| Formula | Symmetry | Case | Functional | Result |
|---|---|---|---|---|
| HfZrMoN2 | Cm | - | MACE-MPA-0 (machine-learned potential) | lowest Γ-point phonon frequency excluding acoustic modes (imaginary reported as negative) 95.66 cm^-1 |
| AcCuTeO$_6$ | P312 | - | SevenNet-l3i5 (machine-learned potential) | Hill-averaged shear modulus G$_H$ 42.38 GPa; VRH Young's modulus 113.3 GPa; C$_{11}$ 195.2 GPa; C$_{12}$ 111.9 GPa; C$_{13}$ 73.72 GPa; C$_{33}$ 154.0 GPa |
| Ba2Ag4InPb3 | P-4m2 | - | hybrid DFT (HSE06) | enthalpy of formation -0.3 eV atom⁻¹ |
| Sc$_4$P$_2$SbAsO$_{16}$ | Immm | [010] axis strained uniaxially by -1.2% | hybrid DFT (HSE06) | strong optical absorption onset E$_{onset}$ at 10 μm⁻¹ 5.933 eV; reflectance at 589 nm 10.85 %; refractive index at a wavelength of 589 nm 1.982; k (589 nm) 0.000; refractive index at a wavelength of 193 nm 2.556; k (193 nm) 0.257 |